Calculated properties

Compound; Symmetry; Method; Average Bader volume of Cu [Å³]; Average Bader volume of Au [Å³]; Average Bader volume of Zn [Å³]
triclinic Au1 Cu3 Zn3; P-1; DFT (r2SCAN); 12.3; 19.4; 12.2